DFT results

DFT-PBE predicts that a (100) slab of Sc2AlN3 in Cmc2_1 (slab thickness = 16.0 Å) (remark: doubtful: it includes the strain energy of another functional's geometry) has a surface energy of 1.4 J/m². DFT (LDA) predicts that a (10-11) slab of rhombohedral Bi (slab thickness = 18.9 Å) (remark: doubtful: it includes the strain energy of another functional's geometry) has a surface energy of 0.6 J/m². In the lab, Bi (phase not stated) shows a mean surface energy of 0.521 J/m² (512 K, in vacuum or argon). SevenNet-l3i5+D3(BJ) (machine-learned potential) predicts that the (10-10) surface of wurtzite CdS in P63mc (3.6 Å film) has a surface energy of 0.4 J/m². DFT-PBE gives a (101) slab of RuNiSi4 in P4/mmm (slab thickness = 9.6 Å) a surface energy of 1.2 J/m². rev-vdW-DF2 gives a (10-10) slab of hcp Pb in P6_3/mmc (slab thickness = 17.9 Å) a surface energy of 0.5 J/m². Experiment gives Pb (Fm-3m) a mean surface energy of 0.56 J/m² (generally measured just below melting point). DFT-PBEsol gives the (11-20) surface of YScInN3 in P3m1 (5.0 Å film) a surface energy of 2.4 J/m². r2SCAN+SOC predicts that a (101) slab of Th2Al in I4/mcm (slab thickness = 11.2 Å) (remark: doubtful: it includes the strain energy of another functional's geometry) has a surface energy of 1.3 J/m². CHGNet 0.3.0 (machine-learned potential) gives a (0001) slab of 4H-Cu in P6_3/mmc (slab thickness = 14.5 Å) a surface energy of 0.8 J/m². In experiments on Cu (Fm-3m), the mean surface energy is 1.65 J/m². DFT-PBEsol gives a (001) slab of MoAl12 in Im-3 (slab thickness = 3.8 Å) a surface energy of 1.4 J/m². DFT-PBE predicts that a (010) slab of TiW4 in Fmmm (slab thickness = 4.5 Å) (remark: doubtful: it includes the strain energy of another functional's geometry) has a surface energy of 3.0 J/m². DFT-PBE gives the (001) surface of Cs2CdF4 in I4/mmm (7.4 Å film) a surface energy of 0.1 J/m². PBE+D4 gives a (010) slab of FeB-type LaSi (slab thickness = 7.9 Å) (remark: doubtful: it includes the strain energy of another functional's geometry) a surface energy of 1.1 J/m². EAM (force field) gives a (010) slab of TiMo in Cmme (slab thickness = 9.1 Å) a surface energy of 1.7 J/m². PET-OMAD-S (machine-learned potential) gives a (010) slab of γ-AlH3 (slab thickness = 3.7 Å) a surface energy of 0.5 J/m². rigid-ion Morse (force field) predicts that the (110) surface of Mg4ZnO5 in I4/mmm (4.2 Å film) has a surface energy of 1.1 J/m². DFT-PBE predicts that a (110) slab of YRuBi in F-43m (slab thickness = 11.8 Å) has a surface energy of 0.9 J/m². rev-vdW-DF2 gives the (11-20) surface of Ti3AlN4 in P3m1 (8.0 Å film) (remark: doubtful: it includes the strain energy of another functional's geometry) a surface energy of 1.8 J/m². DFT-PBE predicts that a (11-20) slab of CsAsF6 in R-3 (slab thickness = 3.7 Å) (remark: doubtful: it includes the strain energy of another functional's geometry) has a surface energy of 0.1 J/m². MACE-MPA-0 (machine-learned potential) predicts that the (110) surface of Mg2CdZnO4 in P4mm (6.6 Å film) has a surface energy of 0.6 J/m². PET-OMat-S (machine-learned potential) gives a (001) slab of Co5Pt in P2/m (slab thickness = 6.1 Å) a surface energy of 2.3 J/m². MACE-MPA-0 (machine-learned potential) predicts that a (11-20) slab of ThPb in R-3m (slab thickness = 3.5 Å) has a surface energy of 0.9 J/m². DFT-r2SCAN predicts that a (010) slab of NiAuSn8 in C222 (slab thickness = 11.6 Å) has a surface energy of 0.4 J/m². DFT-PBE predicts that a (100) slab of Hg2ZnTeS2 in Imm2 (slab thickness = 6.4 Å) has a surface energy of 0.2 J/m². DFT-PBEsol predicts that a (100) slab of Sr2MgB2S6 in C2/m (slab thickness = 9.7 Å) has a surface energy of 0.5 J/m². PET-MAD-S 1.6 (machine-learned potential) predicts that a (110) slab of ZrSnSe4 in Imma (slab thickness = 5.4 Å) has a surface energy of 0.3 J/m². DFT-PBE predicts that a (010) slab of V2HfTa2C5 in Immm (slab thickness = 8.8 Å) (remark: doubtful: it includes the strain energy of another functional's geometry) has a surface energy of 1.4 J/m². SevenNet-l3i5 (machine-learned potential) predicts that the (100) surface of YNbO4 in P21 (15.3 Å film) has a surface energy of 0.9 J/m². PET-OMAD-S (machine-learned potential) predicts that a (110) slab of TiNbCu4 in Amm2 (slab thickness = 7.7 Å) has a surface energy of 2.1 J/m². SevenNet-l3i5 (machine-learned potential) gives a (11-20) slab of SnGeSe2 in R3m (slab thickness = 6.2 Å) a surface energy of 0.4 J/m². revPBE gives a (11-20) slab of CdZn in P-6m2 (slab thickness = 5.8 Å) a surface energy of 0.6 J/m². DFT (LDA) gives a (100) slab of trirutile-type MgTa2O6 (slab thickness = 4.7 Å) (remark: doubtful: it includes the strain energy of another functional's geometry) a surface energy of 1.4 J/m². MS2 gives a (10-10) slab of hexagonal Laves phase ZrAl2 (slab thickness = 9.2 Å) (remark: doubtful: it includes the strain energy of another functional's geometry) a surface energy of 1.8 J/m².